an O vacancy with added S near the interface of amorphous SiO2 on amorphous InGaZnO4, 1.2 Å into the amorphous InGaZnO4 from interface 2; HISS (remark: one site in one model; includes a wider rearrangement of the stack; a lower structure may be missing; not checked against measurements); passivation reaction energy (negative if exothermic) exchanging atoms with orthorhombic S8 (Fermi level at mid-gap of amorphous InGaZnO4): -0.23 eV; passivation reaction energy (negative if exothermic) from H2S, releasing H2 (Fermi level at mid-gap of amorphous InGaZnO4): 0.26 eV
regular Si-Si bond with added S near the interface of nitrided SiO2 on Si(001), Si side of interface 1, d = 1.2 Å; r²SCAN (remark: one site in one model; not checked against measurements); passivation reaction energy (negative if exothermic) exchanging atoms with orthorhombic S8 (Fermi level at mid-gap of Si): -0.46 eV; passivation reaction energy (negative if exothermic) from H2S, releasing H2 (Fermi level at mid-gap of Si): -0.18 eV